- an O vacancy with added N near the interface of amorphous ZrO2 on amorphous Al2O3, 0.1 Å into the amorphous Al2O3 from interface 1: TASK (remark: one site in one model; the defect moves or rebonds away from this site; includes a wider rearrangement of the stack; an unsure charge correction; its depth differs with its charge; the same calculation in HSE06 missed its lab check) (+5/+2) charge transition level above the a-ZrO2 VBM 1.10 eV